Calculated properties

a tetragonal Pd$_{8}$Cr(100) slab (I4/mmm) (t$_{film}$ = 8.2 Å) was studied in MACE-MPA-0 (machine-learned potential) (remark: not the ground state), where its γ$_{surf}$ equals 1.65 J/m2.

an orthorhombic ZnP$_{2}$(100) slab (Pna2$_{1}$) (t$_{film}$ = 4.6 Å) was studied in r2SCAN+D3(BJ), where its γ$_{surf}$ equals 0.78 J/m2.

Within DFT-PBEsol, a monoclinic Zr$_{3}$Ba$_{2}$O$_{8}$(110) slab (C2/m) (t$_{film}$ = 11.5 Å) is found to have a γ$_{surf}$ of 0.85 J/m2.

The (110) surface of Zr2Al3 (P4/m) (14.0 Å film) was studied in HSE12s (remark: doubtful: it includes the strain energy of another functional's geometry), where its γ$_{surf}$ equals 2.28 J/m2.

a monoclinic Cu$_{9}$Ag(100) slab (C2/m) (t$_{film}$ = 16.2 Å) was studied in DFT (r2SCAN), where its γ$_{surf}$ equals 1.78 J/m2.

a CsCl-type RuTi(110) slab (t$_{film}$ = 8.6 Å) was studied in PET-OMAD-S (machine-learned potential), where its γ$_{surf}$ equals 2.61 J/m2.

Within MACE-MPA-0 (machine-learned potential), a monoclinic Ga$_{2}$In$_{4}$Sr$_{3}$(010) slab (C2/m) (t$_{film}$ = 4.9 Å) is found to have a γ$_{surf}$ of 0.59 J/m2.

The (100) surface of Sn4GeTe5 (I4) (4.9 Å film) was studied in DFT (LDA) (remark: doubtful: it includes the strain energy of another functional's geometry), where its γ$_{surf}$ equals 0.39 J/m2.